LaBiMg4O8 (space group P2221), no spin; r2SCAN; computed band gap E_g 1.33 eV